First-principles data

- WCoCu (I4mm), on the lattice of WRuCu: r²SCAN+rVV10 near-Fermi-level density of states (DOS, window half-width ≈ 0.2 eV) 0.667 states/eV per atom, mean carrier speed at the Fermi energy 1.586 10⁵ m/s
- HfZrSi2C4 (P3m1), +3% biaxial strain in the (0001) plane: PBEsol lowest photon energy hν with α ≥ 10 μm⁻¹ 1.102 eV, 589 nm reflectivity 31.25 %, index of refraction at 589 nm 3.386, Im(ñ) at 589 nm 0.681, index of refraction at 193 nm 2.107, Im(ñ) at 193 nm 2.495
- SrBi2S4 (Cmcm): TPSS median energy of optical excitations 3.500 eV
- Ge<sub>4</sub>PtS<sub>3</sub>Te<sub>2</sub> (I4mm, No. 107): PBEsol E<sub>f</sub> -0.07 eV per atom